First-principles data

otherwise H-covered diamond(001)-2×1, reaction CH3* → CH2* + H* (decomposition of an adsorbed fragment; the group's H moves to a surface C atom that is bonded to its site) at the two atoms of one dimer (C-CH3 and bare C), surface cell area 1.01 nm² by r2SCAN+rVV10 (remark: not checked against measurements) -> reaction energy -0.27 eV
bilayer-stepped 4H-SiC(000-1), otherwise H-saturated, reaction CH3Cl(g) → CH3* + Cl* (dissociative adsorption; CH3 goes to the C atom and Cl to the Si atom) at an atom of a step's edge and a top atom bonded to it (bare Si and bare C), surface cell area 2.62 nm² by rev-vdW-DF2//r2SCAN+rVV10 (remark: r2SCAN+rVV10 missed its lab check on barriers) -> activation barrier from the adsorbed state 0.78 eV, apparent barrier referenced to separated reactants 0.24 eV, activation energy of the reverse reaction 4.12 eV, Ea,overall (largest energy increase from any state to a later one) 0.78 eV
O vacancy in amorphous In–Ga–O with a cation ratio In:Ga of 2:1, sample-averaged by HISS + transition-state theory with r2SCAN prefactors (remark: a learned potential made the glass; not checked against measurements) -> log10(D [cm²/s]) (q = +2, T = 100 °C) -21.6, log10(D [cm²/s]) (q = +2, T = 200 °C) -17.2, log10(D [cm²/s]) (q = +2, T = 300 °C) -14.4, log10(D [cm²/s]) (q = +2, T = 400 °C) -12.3
bare C54-TiSi2(001), reaction MoCp2H2 → MoH(C5H5)2* + H* (MoCp2H2 = bis(cyclopentadienyl)dihydridomolybdenum), 1.57 nm² cell by optB88-vdW//r2SCAN+rVV10 (remark: r2SCAN+rVV10 missed its lab check on barriers; a higher saddle may lie on the way; the slab has a lower form) -> transition-state energy referenced to the reactants at infinite separation -1.77 eV
amorphous ternary oxide containing indium and zinc in a mole ratio of 1 to 5, O atom (bonded to 1 In and 3 Zn at 1.92 to 2.13 Å) (the higher in coupling of 2 such), non-defective cell, melt-quench realization 2 by LAK on r2SCAN geometries (remark: such values missed their lab check; a learned potential made the glass) -> ¹⁷O C_Q 2.80 MHz
the reaction BHN(C(CH3)(NCH3))(CH3)* → BN(C(CH3)(NCH3))(CH3)* + H* on Rh(111) by harmonic transition-state theory on rev-vdW-DF2 (remark: this method missed its lab check on barriers) -> log₁₀ of the forward rate constant kf (s⁻¹) at 200 °C 12.7, log₁₀ of the forward rate constant kf (s⁻¹) at 300 °C 12.9, log₁₀ of the forward rate constant kf (s⁻¹) at 400 °C 13.0, log10 of the backward rate constant in site⁻¹ s⁻¹ at 300 °C and unit coverages 7.9
clean NiAl(110) slab, O atom (in CO; bonded to C) of reacted COS (split into CO (on Ni) and S (on Al and Ni)), adsorbate coverage of 1.08 per nm² by r2SCAN+rVV10 (remark: other products may be lower) -> d_O-C 1.15 Å, z − z(top heavy atom of the adsorbate-free surface) 2.9 Å
freestanding MoS2 monolayer with adsorbed C2H2, non-dissociative adsorption, θ = 0.72 nm⁻² by HSE06-D3//r2SCAN+rVV10 (remark: not checked against measurements) -> E_slab+ads − E_slab − E_ads,free -0.23 eV